Simulation summary

PdAgCsCl6 [F-43m] / HSEsol / magnetization M 0.00 Bohr magnetons per atom